First-principles data

| formula | theory | remark | 0 K thermochemical limit for the reaction [eV] |
|---|---|---|---|
| gas-phase dissociative electron attachment e⁻ + AlHMe2 → AlMe2 + H⁻ | r²SCAN-D4//ωB97X-D3(BJ) | not checked against measurements | 2.77 |
| ion-pair dissociation channel e⁻ + Co2(CO)8 → Co(CO)4⁻ + Co(CO)4⁺ + e⁻ (gas phase) | B2GP-PLYP-D3(BJ)//ωB97X-D3(BJ) | not checked against measurements; a ground state's spin is unsure | 5.46 |
| the gas-phase dissociative ionization e⁻ + GeMe(NH2)2 → GeMe(NH2)⁺ + NH2 + 2 e⁻ | ωB97M-V//ωB97X-D3(BJ) | not checked against measurements | 9.99 |
| gas-phase dissociative electron attachment e⁻ + HfCl3(NEt2) → HfCl3 + NEt2⁻ | r²SCAN-D4//ωB97X-D3(BJ) | not checked against measurements | 3.42 |
| the gas-phase dissociative ionization e⁻ + Co(CO)(NO)(PF3) → Co(CO)(NO)⁺ + PF3 + 2 e⁻ | ωB97M-V//ωB97X-D3(BJ) | not checked against measurements; spin-contaminated | 8.33 |
| gas-phase dissociative ionization e⁻ + B(OEt) → B⁺ + OEt + 2 e⁻ | PBE0-D3(BJ)//ωB97X-D3(BJ) | not checked against measurements; a structure keeps a stray imaginary mode | 14.73 |
| gas-phase dissociative electron attachment e⁻ + B(vinyl)3 → B(vinyl)2 + C2H3⁻ | r²SCAN-D4//ωB97X-D3(BJ) | not checked against measurements | 3.58 |
| gas-phase ion-pair formation e⁻ + SiH3(OiPr) → SiH3⁻ + OiPr⁺ (rearranged) + e⁻ | B2GP-PLYP-D3(BJ)//ωB97X-D3(BJ) | not checked against measurements | 9.11 |
| gas-phase dissociative ionization e⁻ + ZnEt(vinyl) → ZnEt + C2H3⁺ + 2 e⁻ | CCSD(T)//ωB97X-D3(BJ) | not checked against measurements | 12.14 |
| the gas-phase dissociative ionization e⁻ + InCl2(NiPr2) → InCl2⁺ + NiPr2 + 2 e⁻ | PBE0-D3(BJ)//ωB97X-D3(BJ) | not checked against measurements | 10.42 |
| gas-phase dissociative electron attachment e⁻ + SnH3Et → SnH3⁻ + C2H5 | ωB97M-V//ωB97X-D3(BJ) | not checked against measurements | 0.86 |
| the gas-phase dissociative electron attachment e⁻ + GaBr2 → GaBr⁻ + Br | PBE0-D3(BJ)//ωB97X-D3(BJ) | not checked against measurements | 1.28 |
| gas-phase ion-pair formation e⁻ + SnCl3(SMe) → SnCl3⁻ + SMe⁺ + e⁻ | r²SCAN-D4//ωB97X-D3(BJ) | not checked against measurements | 7.68 |
| electron-impact ion-pair formation from gas-phase InCl2Br giving InClBr⁺ and Cl⁻ | r²SCAN-D4//ωB97X-D3(BJ) | not checked against measurements | 8.09 |
| electron-impact ion-pair formation from gas-phase InF(NH2) giving In(NH2)⁺ and F⁻ | ωB97M-V//ωB97X-D3(BJ) | not checked against measurements | 7.69 |
| gas-phase dissociative ionization e⁻ + SnF4(SMe2) → SnF3(SMe2) + F⁺ + 2 e⁻ | PBE0-D3(BJ)//ωB97X-D3(BJ) | not checked against measurements | 21.93 |